Simulation summary

DFT-r2SCAN run on AlZn₂AgS₄ (I-4) finished: ΔHf = -0.92 eV atom⁻¹
r2SCAN+U run on MnBa₂B₆O₁₂ (R-3) finished: ΔHf = -2.85 eV atom⁻¹